According to DFT-HSE06, an arsenic dopant on a tellurium site (As$_{Te}$) in rhombohedral Sb$_2$Te$_3$ (No. 166) (at the 6c position, 3 × Sb at ⟨d⟩ = 3.00 Å) has a nearest-neighbour As–Sb distance, charge state -1 of 2.72 Å and a distance of the As atom from the lattice site, charge -1 of 0.05 Å.